{"compound": "W2N", "space_group": "P6_3/mmc", "system": "(0001) face", "method": "DFT-r2SCAN", "surface energy [J/m^2]": 2.47}
{"compound": "AgBi5Te2", "space_group": "P-3m1", "method": "r2SCAN+rVV10", "mass density [g/cc]": 8.78, "ΔE vs. competing phases [meV/atom]": 33, "cohesive energy (E_coh) [eV atom⁻¹]": 2.70, "Fermi-level density of states [per eV per atom]": 0.058}